Compound & Space group & System & Method & Remark & Result & experiment \\
\hline
TiAu9 & C2/m & Cd on the Au site (CdAu) (site 2 of 5), 1 of 27 replaced & DFT (r2SCAN) & - & N(E) within ~0.4 eV of E_F 0.415 states/eV per atom & - \\
CsHgBrICl & P21/m & - & GAM & - & average electron effective mass 0.43 mₑ & - \\
Tl2ZrBr6 & C2/m & Zn on the Tl site (ZnTl), 1 of 8 replaced & DFT (r2SCAN) & - & cell spin magnetic moment 1 Bohr magnetons; maximum local spin moment 0.517 Bohr magnetons & - \\
CdCoC2O6 & R-3 & Cl on the O site (ClO), 1 of 24 replaced & DFT (LDA) & - & cell spin magnetic moment 11 Bohr magnetons; maximum local spin moment 2.447 Bohr magnetons & - \\
hollandite-type manganese dioxide (110) surface & - & film 13.7 angstroms in thickness & HISS & not the ground state & theoretical bandgap energy 2.4 eV & bulk MnO2 (α, I4/m): band gap = 1.3 eV \\
Au4Cu3In & C2/m & neutral Cu-on-In antisite (CuIn), periodic cell with 32 atoms & DFT (r2SCAN) & - & mean outward relaxation of the nearest neighbours around the defect -0.075 Å; maximum change in position of a host atom 0.105 Å & - \\
Na2In2AsP & P-1 & - & r²SCAN+D3(BJ) & doubtful: it includes the strain energy of another functional's geometry & ΔH_f -0.5 eV atom⁻¹ & - \\
ilmenite-type ZnSiO3 & R-3 & - & LC-ωPBE & - & theoretical widest gap in the density of states around E_F 11.87 eV; theoretical energy gap between occupied and unoccupied states 11.87 eV & - \\
ZrSn2Se6 & P-31m & - & HSE06+D3 & - & atomic volume 27 Å³/atom & - \\
InAl2P2As (010) surface & Cm & film 4.0 angstroms in thickness & DFT-PBEsol & - & valence band maximum below the vacuum level 5.7 eV & - \\
BaAgAuSnSe4 & C2 & neutral Sn vacancy, 32-atom cell & DFT (r2SCAN) & - & maximum local spin moment 0.269 Bohr magnetons & - \\
Ba2Au & I4/mmm & Sr substituting for Ba, 1 in 18 & DFT (r2SCAN) & - & ΔE_sub 0.0 eV & - \\
TiRu5Si4 (101) surface & P4/mmm & film 11.5 angstroms in thickness & r²SCAN+D3(BJ)-ATM & doubtful: it includes the strain energy of another functional's geometry & E_surf 2.9 J/m^2 & - \\
TaCu2Al & P4mm & (110) surface, 9.9 Å film & DFT (LDA) & - & electron work function 4.6 eV & - \\
YTaN2 & P63/mmc & Gd on the Y site (GdY), 1 of 8 replaced & DFT-PBEsol & - & lattice parameter along the a axis 3.154 Å; cell parameter along the c axis 11.01 Å; mean dopant–neighbour distance over the 6 closest atoms 2.362 Å; ΔV_atom/V_atom 0.258 % & - \\
Cs5H4Br & C2/m & - & PET-OMat-S (machine-learned potential) & - & ΔH_f -0.5 eV atom⁻¹ & - \\
Ba2Sr2P2O & I4/mmm & - & DFT-PBEsol & - & ΔH_f -1.6 eV atom⁻¹ & - \\
SrPdNiAl5 & Imm2 & (010) surface, 10.8 Å film & DFT-PBEsol & - & N(E) within ~0.2 eV of E_F 0.534 states/eV per atom & - \\
Hf2VC3 (110) surface & I4/mmm & film 9.0 angstroms in thickness & HSE12s & - & electron work function 3.7 eV & - \\
Na3CrO4 & I-42m & - & DFT-PBEsol & - & N(E) within ~0.2 eV of E_F 0.581 states/eV per atom; degree of spin polarisation around E_F 100 %; polycrystalline shear modulus in the Voigt-Reuss-Hill approximation 17.82 GPa; E_VRH 47.76 GPa; elastic stiffness constant C11 72.37 GPa; elastic stiffness constant C12 36.60 GPa & - \\
MnVP2O8F2 & P-1 & neutral Mn-on-P antisite (Mn_{P}), periodic cell with 28 atoms & PBEsol+DMFT & - & highest long-lived on-site d-electron moment in the paramagnetic (PM) phase 3.911 Bohr magnetons; largest unscreened (instantaneous) d-shell local moment 3.999 Bohr magnetons & - \\
PdNi4 (110) surface & I4/m & film 4.0 angstroms in thickness & DFT (r2SCAN) & - & E_surf 2.5 J/m^2 & - \\
In6P3As2Sb & P1 & - & DFT (r2SCAN) & - & lattice parameter along the a axis 6.071 Å; b 7.449 Å; cell parameter along the c axis 8.609 Å & - \\
LiLa2NbO6 & P21/c & - & OFR2 & - & theoretical smallest valence-to-conduction band gap at the same k-point 3.692 eV & - \\